Computed values

## L11 CuNi
WC results
remark: doubtful: it includes the strain energy of another functional's geometry
total energy with respect to the P4/mmm structure: -37.48 meV per atom

## Zr2CN (P4/mmm), +0.75% uniaxial strain along [100]
vdW-DF-cx results
average volume per atom: 12.4 Å3/atom

## WNbTe₄ (#187)
r2SCAN results
remark: doubtful: it includes the strain energy of another functional's geometry
formation energy: -0.28 eV per atom

## W2ZrC3 (P-3m1), on the lattice of Hf2ZrC3
PBE results
N(E) within ~0.2 eV of EF: 0.556 states/eV per atom